DFT results

- AgCuIrTi in #216: rMS-RPBEl formation enthalpy -0.2 eV atom⁻¹
- stannous oxide (SnO) in #29: LDA min. optical phonon freq. at Γ (imag. as negative) 78.80 1/cm
- Al2Rh in Pmmm: HSE12s electronic density of states near the Fermi level (within about 0.2 eV) 0.268 states/eV per atom
- Hf5Ta2 in #139: PET-OMAD-S (machine-learned potential) volume per atom 20 Å3/atom
- ordered K2.5Rb0.5TeF in #139: GGA-PBEsol K_0 22 GPa
- InNiSn in #216: GGA-PBEsol K_0 94 GPa
- Cl6CsCuPdRb in #119: r²SCAN electronic density of states near the Fermi level (within about 0.4 eV) 0.228 states/eV per atom, frequency of the highest optical mode at Γ in the computed cell 297.3 1/cm
- BiGaS6Sb2 in #160: r2SCAN+D3(BJ) formation enthalpy -0.4 eV atom⁻¹